{"formula": "Ca2TiSnSi2O10", "sg": "P-1", "xc": "r2SCAN with the gap of HSE06, with independent particles", "largest principal static electronic refractive index n(0)": 1.87, "oscillator energy in the single-oscillator model of refractive index dispersion [eV]": 9.7}